DFT results

diamond cubic Si (Fd-3m), C on Si's site next to interstitial F, charge +1, atom: Si with 1 F at 1.74 Å, 1 C at 1.93 Å and 2 Si at 2.38 Å, 1.7 Å from the defect by r2SCAN ΔSCF (remark: such values missed their lab check; one k-point can split like atoms by about 0.3 eV; the frozen core may make Si's shifts 10 to 20% too large) → binding-energy shift of the Si 2p photoemission peak from its position in the defect-free material 2.23 eV, initial-state component of the silicon 2p XPS chemical shift, referenced to the defect-free host 2.00 eV, screening contribution to the Si 2p binding-energy shift with respect to the pristine crystal 0.23 eV
the gas-phase dissociative electron attachment e⁻ + AlH(NH2)2 → AlH(NH2)⁻ + NH2 by CCSD(T)//ωB97X-D3(BJ) (remark: not checked against measurements) → minimum energy thermochemically required for the reaction at 0 K 3.61 eV
single Na atom on freestanding h-BN monolayer with a 21.8° tilt grain boundary of pentagon-heptagon (5-7) pairs containing N-N bonds, where the adatom comes to rest from above, 2D periodic sheet model with 96 atoms by HSE06+rVV10 on r2SCAN+rVV10 geometries (remark: the cell has a second, opposite boundary) → highest occupied level relative to vacuum on the atom side -3.24 eV, LUMO energy relative to the vacuum level on the atom's side -1.95 eV
the reaction CH3CHCH* → CH3CCH* + H* on Rh(111) by optB88-vdW//rev-vdW-DF2 (remark: the same calculation in rev-vdW-DF2 missed its lab check) → reaction barrier measured from the adsorbed reactant 0.28 eV